r²SCAN+D4 gives Bi₂AlSe₄Br (C2/m, #12) a smallest separation ΔE_min to the next band for near-edge hole states of 0.21 eV, a hole effective mass in the lightest direction of 0.56 m₀, an effective hole mass mh* along the direction of largest mass of 2.43 m₀, a vertical energy spacing from the valence band edge to the next band below of 0.69 eV and an average in-plane hole effective mass of 0.58 m₀.

rev-vdW-DF2 predicts that CaBiBr₂ (R-3m, #166) has an energy relative to competing phases of 38 meV per atom.

r²SCAN+rVV10 gives K₆HCl₃ (R3m, #160) a ΔEf of -1.40 eV/atom.

r²SCAN predicts that LiMgNiSb (F-43m, #216) has a ΔEf of -0.37 eV/atom.